Calculated properties

formula; system; functional; remark; energy barrier measured from the isolated adsorbed reactants [eV]
the reaction MoH2Cp2* + H* → MoHCp2* + H2* on Mo(110); -; RPBE//rev-vdW-DF2; only an estimate, as no saddle converged; 1.30
reaction CH3CH(CH3)N* + O* → CH3C(CH3)N* + OH* on the Cu(111) surface; -; RPBE//rev-vdW-DF2; -; 0.93
the reaction SiH4* + F* → SiH3* + HF* on Si-terminated TaSi2(10-12); -; r2SCAN+rVV10//rev-vdW-DF2; "the same calculation in rev-vdW-DF2 missed its lab check; the surface itself rearranges; the barrier may be far too high, as the path may not begin at the reactant's lowest pose"; 1.70
the reaction Si2H6* + Br* → SiH3SiH2* + HBr* on Si-terminated C54-TiSi2(111) precovered with 8.8 Br per nm²; 1.36 nm² cell; optB88-vdW//rev-vdW-DF2; "the same calculation in rev-vdW-DF2 missed its lab check on clean surfaces' barriers; the surface itself rearranges; the layer has a lower arrangement that the search missed; the barrier may be too high, as the path starts above the reactants' lowest state; the layer rearranges into a lower form than its reference; the search may have missed a lower arrangement of the layer; may include a further rebuilding of the surface; the layer is metastable"; 2.24
the reaction cyclo[CH(O)CH2CH2CHCHCH2CH2CH]* + O* → cyclo[CCH2CH2CH(O)CHCH2CH2CH]* + OH* on Ru(0001); -; r2SCAN+rVV10//rev-vdW-DF2; the same calculation in rev-vdW-DF2 missed its lab check; 1.31
reaction Ir(CH2CHCH2)* + O* → Ir(CH2CCH2)* + OH* on the Ir(211) surface; -; r2SCAN+rVV10//rev-vdW-DF2; the same calculation in rev-vdW-DF2 missed its lab check; 1.75
the reaction MoF* + H* → Mo* + HF* on Mo/N-terminated β-Mo2N(001); -; optB88-vdW//rev-vdW-DF2; "the same calculation in rev-vdW-DF2 missed its lab check; the saddle is only one stage's, and another may be higher; DFT didn't follow the whole path"; 2.28
reaction RhCp(CO)2* + H* → Rh(CO)2* + CpH* on Rh(111) precovered with 5.1 H per nm²; surface cell area 1.57 nm²; r2SCAN+rVV10//rev-vdW-DF2; "the same calculation in rev-vdW-DF2 missed its lab check on clean surfaces' barriers; only an estimate, as no saddle converged; the slab's lower magnetic state isn't used"; 1.72
elementary step Hf(NH2)Cl3* + H* → Hf(NH2)Cl2* + HCl* on Hf/N-terminated HfN(100); -; RPBE//rev-vdW-DF2; "the program warned about an electronic state; freeing the products takes more than this barrier; a much lower path may exist; probably too high; only an estimate, as no saddle converged; a reactant or product has no intact minimum"; 3.09
formation of NH2* and HCl* from NH3* and Cl* on the silicon-terminated HfSi(210) surface (indexed with b < c < a); -; r2SCAN+rVV10//rev-vdW-DF2; "the same calculation in rev-vdW-DF2 missed its lab check; freeing the products takes more than this barrier; a reactant or product has no intact minimum"; 2.21
reaction of adsorbed SiH4 with adsorbed F to give adsorbed SiH3 and HF on silicon-terminated PtSi(011) (lattice constants b < a < c); -; RPBE//rev-vdW-DF2; -; 1.96
reaction Pt(CH3)2* + O* → Pt(CH2)(CH3)* + OH* on the Pt(111) surface; -; optB88-vdW//rev-vdW-DF2; the same calculation in rev-vdW-DF2 missed its lab check; 1.22